crystal & symmetry & case & method & remark & E$_f$ [eV/atom] \\
\hline
orthorhombic SnPbSb$_2$O$_4$ICl & Amm2 & periodic 1/1 multilayer & r2SCAN meta-GGA & - & -1.29 \\
K6OSeS & P3m1 & 1 + 1 superlattice & r2SCAN meta-GGA & - & -1.23 \\
trigonal tantalum platinum selenide (TaPtSe$_4$) & P-3m1 & periodic 1/1 multilayer & DFT-LDA & - & -0.57 \\
Bi2TaVO8 & P2/c & 2 + 2 superlattice & DFT-LDA & doubtful: it includes the strain energy of another functional's geometry & -2.33 \\
orthorhombic CsRbMgCdSb$_2$ & Pmm2 & periodic 1/1 multilayer & r2SCAN+rVV10 & - & -0.62 \\
ReMoB2 & P2/c & 2 + 2 superlattice & r2SCAN meta-GGA & - & -0.32 \\
orthorhombic RuSiTe$_4$ & Pca2$_1$ & periodic 2/2 multilayer & r2SCAN meta-GGA & - & -0.04 \\
hexagonal vanadium antimonide (VSb) & P6/mmm & - & r2SCAN-L & doubtful: it includes the strain energy of another functional's geometry & -0.10 \\
monoclinic barium molybdenum tungsten oxide (Ba$_2$MoWO$_8$) & P2/c & periodic 2/2 multilayer & DFT (PBEsol) & - & -2.64 \\
orthorhombic zirconium niobium molybdenum germanide (ZrNbMo$_2$Ge$_2$) & Pmn2$_1$ & - & r2SCAN meta-GGA & - & -0.48 \\
trigonal intermetallic Ni$_4$CuAu & P-3m1 & periodic 2/2 multilayer & DFT (PBEsol) & - & 0.15 \\
MnIr5 & Cmmm & - & DFT (PBEsol) & - & -0.10 \\
orthorhombic ordered Cd$_{0.5}$Hg$_{0.5}$P$_2$ & F222 & - & r2SCAN meta-GGA & - & -0.07 \\
monoclinic intermetallic Ta$_5$Ru & C2/m & - & r2SCAN meta-GGA & - & -0.22 \\
Re2AlGaSi2 & P2_1/m & SL with (m, n) = (2, 2) & SCAN & doubtful: it includes the strain energy of another functional's geometry & -0.43 \\
monoclinic intermetallic Sc$_2$Mn$_2$CoAl & C2/m & - & r2SCAN meta-GGA & doubtful: it includes the strain energy of another functional's geometry & -0.17 \\
orthorhombic intermetallic FeNiCo$_6$Al$_4$ & Pmmm & periodic 1/1 multilayer & PET-OMat-S (machine-learned potential) & - & -0.37 \\
Ti6InSn & P21/m & 2 + 2 superlattice & r2SCAN meta-GGA & - & -0.26 \\
hexagonal Nb$_2$SiC & P6$_3$/mmc & - & r2SCAN meta-GGA & - & -0.64 \\
triclinic Sn$_2$Bi$_2$Te$_3$Se$_3$ & P-1 & periodic 2/2 multilayer & r2SCAN+rVV10 & - & -0.30 \\
hexagonal Ti$_2$Ir$_2$SiGe & P-6m2 & - & r2SCAN+SOC & - & -0.83 \\
cubic ordered Nb$_3$Te$_{0.5}$S$_{0.5}$ & F4$_1$32 & periodic 2/2 multilayer & DFT (PBEsol) & - & -0.24 \\
tetragonal magnesium aluminum selenide (MgAl$_2$Se$_4$) & P-42m & - & TM & doubtful: it includes the strain energy of another functional's geometry & -0.95 \\
tetragonal lanthanum scandium gallium carbide (La$_2$ScGaC) & P4/mmm & - & OFR2 & doubtful: it includes the strain energy of another functional's geometry & -0.43 \\